Within PBEsol+DMFT at 600 K with a fixed double counting, LaCo2Ge2 (I4/mmm) is found to have a magnetic ions' share of the states at the poorer edge of the gap by DMFT, taken as 0 if there is no gap or a wide band sets it of 0.00 %.
Within r2SCAN+DMFT at 600 K with a fixed double counting, Fe7Ni3 (C2/m) is found to have a magnetic ions' share of the states at the poorer edge of the gap by DMFT, taken as 0 if there is no gap or a wide band sets it of 0.00 % and a mean lasting moment of the Fe atoms by DMFT of 1.99 μB.
Within PBEsol+DMFT at 600 K with a fixed double counting, ZrMnFe (Amm2) is found to have a magnetic ions' share of the states at the poorer edge of the gap by DMFT, taken as 0 if there is no gap or a wide band sets it of 0.00 % and a mean lasting moment of the Mn atoms by DMFT of 1.73 μB.
Within r2SCAN+DMFT at 600 K, Rb2Mn3S4 (Ibam) is found to have a magnetic ions' share of the states at the poorer edge of the gap by DMFT, taken as 0 if there is no gap or a wide band sets it of 41 %.
Mn5Fe (Cmmm) was studied in PBEsol+DMFT at 600 K with a fixed double counting, where its magnetic ions' share of the states at the poorer edge of the gap by DMFT, taken as 0 if there is no gap or a wide band sets it equals 0.00 % and its mean lasting moment of the Mn atoms by DMFT equals 3.13 μB.
Within PBEsol+DMFT at 600 K with a fixed double counting, half-Heusler TiFeSb is found to have a magnetic ions' share of the states at the poorer edge of the gap by DMFT, taken as 0 if there is no gap or a wide band sets it of 0.00 % and a mean lasting moment of the Fe atoms by DMFT of 0.97 μB.
Zr4MnCu (P4/mcc) was studied in r2SCAN+DMFT at 600 K with a fixed double counting, where its magnetic ions' share of the states at the poorer edge of the gap by DMFT, taken as 0 if there is no gap or a wide band sets it equals 0.00 % and its mean lasting moment of the Mn atoms by DMFT equals 0.62 μB.
Within r2SCAN+DMFT at 600 K with a fixed double counting, Ti3SnN (Pm-3m) (double counting: fixed, bands: r2scan, kelvin: 600) is found to have a magnetic ions' share of the states at the poorer edge of the gap by DMFT, taken as 0 if there is no gap or a wide band sets it of 0.00 %.